DFT results

CdMgSSe (space group P3m1, No. 156), -0.5% equibiaxial strain in (0001) by PBEsol -> frequency of the lowest Γ-point optical mode (negative values denote imaginary frequencies) 55.47 cm⁻¹, isotropic average of the lattice thermal conductivity tensor at 300 K 7.882 W/(m K), κph(300 K) perpendicular to the c axis 8.756 W/(m K), lattice thermal conductivity parallel to c (300 K) 6.134 W/(m K), isotopically pure lattice thermal conductivity κ_pure at 300 K, averaged over x, y and z 8.107 W/(m K)